DFT results

Calculations on C in an interstitial position in cubic Al3Zr (Pm-3m) with DFT-PBEsol (remark: not checked against measurements) yield a formation energy relative to that of C's most stable site (extreme Al-rich limit, where a native defect costs no energy) of 0.00 eV, a formation energy relative to that of C's most stable site (extreme Zr-rich limit, where a native defect costs no energy) of 0.00 eV and a formation energy relative to that of C's most stable site (chemical potentials midway between their two extremes) of 0.00 eV.